Simulation summary

| crystal | case | theory | remark | electric quadrupole coupling constant C_Q of the O-17 nucleus [MHz] |
|---|---|---|---|---|
| amorphous InGaZnO4 of low density (4.75 g/cm³) | O atom (bonded to 2 In, 1 Ga and 1 Zn; to 2 In and 1 Ga without the defect; 3.32 Å from the defect) at an O vacancy (charge 0; the missing O was bonded to 2 In and 1 Ga; nearest metals In at 1.5 Å, Ga at 1.9 Å, Zn at 3.0 Å, In at 3.1 Å and Ga at 3.4 Å) | HSE06 on r2SCAN geometries | such values missed their lab check; a learned potential made the glass; includes a lasting rearrangement of the glass | 3.67 |
| amorphous In-Ga-Zn-O (In:Ga:Zn = 5:1:3) | O atom (bonded to 2 In, 1 Ga and 1 Zn; 3.99 Å from the defect) at an O vacancy holding one H (charge +1; as H on metal; the missing O was bonded to 3 In and 1 Zn; nearest metals Zn at 1.8 Å, In at 2.2 Å, In at 2.3 Å, In at 2.5 Å and In at 3.6 Å) | HSE06 on r2SCAN geometries | such values missed their lab check; a learned potential made the glass | 2.00 |